Computed values

* tetragonal SnCo₂Fe₄Si in P4̄m2, manganese substituting for iron (Mn(Fe)) (13-fold site), substituted fraction x = 1/16: DFT-PBEsol density of states within about 0.4 eV of the Fermi level 0.772 states/eV per atom, spin polarisation near the Fermi level -13.16 %, net spin moment of the cell 39.09 μB, largest spin moment on one atom 2.777 μB